Computed values

| formula | system | method | mean Bader charge on 2 Ga atoms at 3.4 Å from the defect centre [e] | Bader partial charge q on one gallium atom lying 3.5 Å from the defect center [e] |
|---|---|---|---|---|
| GaN | complex formed by a Sc atom occupying a Ga lattice site and interstitial H, charge state -1 | r2SCAN | 1.61 | 1.61 |